{"formula": "MoLuN3", "sg": "Cmcm", "xc": "GGA-PBEsol", "vt (polycrystal) [km s⁻¹]": 3.030, "θD^el [K]": 431.7}
{"formula": "NbIn3O4", "sg": "Imm2", "xc": "GGA-PBEsol", "vt (polycrystal) [km s⁻¹]": 1.637, "θD^el [K]": 204.7}